Calculated properties

Within DFT-LDA, the (100) surface of MgCu2SiS4 in I-42m (13.4 Å film) (remark: doubtful: it includes the strain energy of another functional's geometry) is found to have a surface energy of 1.2 J/m2.